DFT results

Within PBE, a (11-20) slab of N2 Nb1 S1 Y1 (space group #187) (7.3 Å film) is found to have an ionization potential of 5.55 eV.